DFT results

* amorphous InGaZnO₄ (a-InGaZnO₄), 11 O atoms (those within 4 Å of the defect) at an O vacancy holding one H (charge +1; as H on metal; the missing O was bonded to 2 Ga and 1 Zn; nearest metals Ga at 1.8 Å, Zn at 1.8 Å, Ga at 2.9 Å, Zn at 3.8 Å and Ga at 3.9 Å): DFT (r2SCAN) (remark: not checked against measurements; a learned potential made the glass; without the cell's charged background, about 0.2 eV higher per unit of positive charge) average initial-state O 1s BE shift vs. the same atoms in the defect-free cell 0.12 eV